DFT results

gas-phase dissociation TeH(NHMe)⁺ → Te(NHMe)⁺ + H by ωB97M-V//ωB97X-D3(BJ) (remark: not checked against measurements; a ground state's spin is unsure; spin-contaminated) -> dissociation energy at 0 K 2.52 eV
gas-phase dissociation SiH3F⁺ (in loosely held pieces) → SiH3⁺ + F by ωB97M-V//ωB97X-D3(BJ) (remark: not checked against measurements) -> dissociation energy at 0 K 3.34 eV
gas-phase dissociation SnCl2(thf)⁺ → SnCl2 + THF⁺, thf: tetrahydrofuran by ωB97M-V//ωB97X-D3(BJ) (remark: not checked against measurements) -> dissociation energy at 0 K 1.58 eV
cleavage of free WF2(NH2)⁺ into WF(NH2) and F with the charge retained on the F fragment by ωB97M-V//ωB97X-D3(BJ) (remark: not checked against measurements; a ground state's spin is unsure) -> dissociation energy at 0 K 15.27 eV
unimolecular decomposition GeClI2⁻ → Cl + GeI2⁻ in vacuum by ωB97M-V//ωB97X-D3(BJ) (remark: not checked against measurements) -> dissociation energy at 0 K 4.13 eV
unimolecular decomposition TiH2F⁻ → H + TiHF⁻ in vacuum by ωB97M-V//ωB97X-D3(BJ) (remark: not checked against measurements; a ground state's spin is unsure; spin-contaminated) -> dissociation energy at 0 K 3.17 eV
the gas-phase dissociation TiF(NH2)⁻ → TiF⁻ + NH2 by ωB97M-V//ωB97X-D3(BJ) (remark: not checked against measurements) -> dissociation energy at 0 K 3.74 eV
gas-phase formation of OH⁻ from Bi(OH)⁻ by loss of atomic Bi by ωB97M-V//ωB97X-D3(BJ) (remark: not checked against measurements) -> dissociation energy at 0 K 2.25 eV
gas-phase dissociation SiMe2F⁺ → SiMe2 + F⁺ by ωB97M-V//ωB97X-D3(BJ) (remark: not checked against measurements) -> dissociation energy at 0 K 16.21 eV
gas-phase dissociation SiH2=NH⁺ → SiH2N⁺ (rearranged) + H, parent molecule: silanimine by ωB97M-V//ωB97X-D3(BJ) (remark: not checked against measurements) -> dissociation energy at 0 K 2.59 eV
SeH(NH2)⁺ → NH2⁺ + SeH (gas phase) by ωB97M-V//ωB97X-D3(BJ) (remark: not checked against measurements) -> dissociation energy at 0 K 5.05 eV
the gas-phase dissociation Co(SiCl3)(CO)3⁻ → Co(CO)3⁻ + SiCl3 by ωB97M-V//ωB97X-D3(BJ) (remark: not checked against measurements; far from the other functionals; the double hybrid and the other functionals disagree) -> dissociation energy at 0 K 3.79 eV